Computed values

compound  space group  case  functional  remark  result
InMn  No. 191  -2% axial strain in the [11-20] direction  DFT (LDA)  -  density of states within about 0.2 eV of the Fermi level 1.180 states/eV per atom; spin polarisation near the Fermi level -59.42 %; largest spin moment on one atom 3.163 μB
PbGe3Si  No. 44  at the lattice parameters of SnGe3Si  r2SCAN+rVV10  -  density of states within about 0.2 eV of the Fermi level 0.048 states/eV per atom
MgSi5  No. 187  -  mBEEF  -  density of states within about 0.2 eV of the Fermi level 0.369 states/eV per atom
PtV4  No. 12  -  DFT (r2SCAN)  -  density of states within about 0.2 eV of the Fermi level 1.029 states/eV per atom
Pt2PdFe  No. 123  -0.75% axial strain in the [110] direction  LAK  -  density of states within about 0.2 eV of the Fermi level 0.560 states/eV per atom; largest spin moment on one atom 3.569 μB
InAu5Al  P4/mmm  -  DFT-PBEsol  -  density of states within about 0.2 eV of the Fermi level 0.289 states/eV per atom
MoNb3Si2Ge2  No. 25  -  hybrid DFT (HSE06)  -  density of states within about 0.2 eV of the Fermi level 0.335 states/eV per atom
Sn3Si2  No. 44  -0.5% axial strain in the [010] direction  rMS-RPBEl  -  density of states within about 0.2 eV of the Fermi level 0.035 states/eV per atom
CuPdRhTi  No. 47  -  DFT (LDA)  -  density of states within about 0.2 eV of the Fermi level 0.242 states/eV per atom; mean Fermi velocity 3.455 10⁵ m/s
CuZr2Ge  No. 123  -  DFT (r2SCAN)  -  density of states within about 0.2 eV of the Fermi level 0.713 states/eV per atom; mean Fermi velocity 3.210 10⁵ m/s
In2Mg2Ba  No. 139  at the lattice parameters of BaMg2Au2  rSCAN  -  density of states within about 0.2 eV of the Fermi level 0.574 states/eV per atom
ZnRh5  No. 65  -  hybrid DFT (HSE06)  -  density of states within about 0.2 eV of the Fermi level 0.845 states/eV per atom
ScSrAs  No. 129  -  DFT-PBEsol  -  density of states within about 0.2 eV of the Fermi level 0.844 states/eV per atom; shear modulus (Hill average) 21.71 GPa; Young's modulus (Hill average) 49.61 GPa; elastic constant C11 87.16 GPa; elastic constant C12 16.01 GPa; elastic constant C13 10.62 GPa
Mg2Pd3Sb  P-3m1  +1.2% biaxial strain in the (0001) plane  HSEsol  -  density of states within about 0.2 eV of the Fermi level 0.296 states/eV per atom; mean in-plane stress, positive in tension 2.578 GPa
In2Sc4C  No. 139  -  AM05  -  density of states within about 0.2 eV of the Fermi level 0.713 states/eV per atom
AlCoBa2  No. 160  -  PBEsol+SOC  -  density of states within about 0.2 eV of the Fermi level 1.150 states/eV per atom
Pt3Ru2  No. 166  +2.4% biaxial strain parallel to (0001)  r2SCAN+SOC  -  density of states within about 0.2 eV of the Fermi level 1.109 states/eV per atom; energy relative to the unstrained cell 28.28 meV/atom; mean in-plane stress, positive in tension 12.05 GPa
Ti5Si  Cmmm  -  r2SCAN+SOC  -  density of states within about 0.2 eV of the Fermi level 0.981 states/eV per atom
TiNb2Mg  No. 123  at the lattice parameters of MgZr2Ti  LAK  -  density of states within about 0.2 eV of the Fermi level 1.460 states/eV per atom; mean Fermi velocity 1.728 10⁵ m/s
Au7Ni  No. 225  -  HISS  doubtful: a missing or small moment may come from starting with too little spin, or none  density of states within about 0.2 eV of the Fermi level 0.249 states/eV per atom
NiAg2W  No. 123  -  r2SCAN+rVV10  -  density of states within about 0.2 eV of the Fermi level 1.099 states/eV per atom; mean Fermi velocity 3.045 10⁵ m/s
InCu3Au2  No. 189  -  DFT-PBEsol  -  density of states within about 0.2 eV of the Fermi level 0.335 states/eV per atom; Drude plasma energy (mean over directions) 7.563 eV; Drude plasma energy (in the basal plane) 7.224 eV; Drude plasma energy (along c) 8.197 eV; resistivity times mean free path, ρλ (mean over directions) 8.926 10⁻¹⁶ Ω m²; resistivity times mean free path, ρλ (in the basal plane) 9.466 10⁻¹⁶ Ω m²
Ga3InP2Sb2  No. 6  -4.5% strain along [100], no Poisson relaxation  PBEsol+D3(BJ)  -  density of states within about 0.2 eV of the Fermi level 0.065 states/eV per atom
Zn3Ni2Ti3  No. 189  at the lattice parameters of Ti3Ni2Au3  hybrid DFT (HSE06)  -  density of states within about 0.2 eV of the Fermi level 0.615 states/eV per atom
Ti6O  No. 162  +2% strain along [11-20], no Poisson relaxation  HISS  -  density of states within about 0.2 eV of the Fermi level 0.449 states/eV per atom; energy relative to the unstrained cell 5.182 meV/atom; uniaxial stress, positive in tension 5.380 GPa
Pd2Co3In3  P-62m  -  PBEsol+SOC  -  density of states within about 0.2 eV of the Fermi level 1.150 states/eV per atom; largest spin moment on one atom 1.413 μB; largest orbital moment on one atom, in size 0.093 μB
δ-SnAu  -  -  HISS  -  density of states within about 0.2 eV of the Fermi level 0.294 states/eV per atom; mean Fermi velocity 13.12 10⁵ m/s
AgZrHfMg  No. 99  -  DFT (r2SCAN)  -  density of states within about 0.2 eV of the Fermi level 0.407 states/eV per atom; mean Fermi velocity 4.908 10⁵ m/s; Drude plasma energy (mean over directions) 3.936 eV; Drude plasma energy (in the basal plane) 4.001 eV; Drude plasma energy (along c) 3.802 eV; resistivity times mean free path, ρλ (mean over directions) 19.81 10⁻¹⁶ Ω m²
Pd2SrSiAs  No. 107  -  r2SCAN+SOC  -  density of states within about 0.2 eV of the Fermi level 0.438 states/eV per atom
MnSi2  No. 181  at the lattice parameters of VSi2  LDA+SOC  -  density of states within about 0.2 eV of the Fermi level 0.489 states/eV per atom; largest spin moment on one atom 1.057 μB; largest orbital moment on one atom, in size 0.007 μB
GaZnCaSr  No. 216  -  DFT (r2SCAN)  -  density of states within about 0.2 eV of the Fermi level 0.590 states/eV per atom; Drude plasma energy (mean over directions) 5.074 eV; resistivity times mean free path, ρλ (mean over directions) 13.68 10⁻¹⁶ Ω m²
In4Sb3As  No. 156  -  DFT-PBEsol  -  density of states within about 0.2 eV of the Fermi level 0.044 states/eV per atom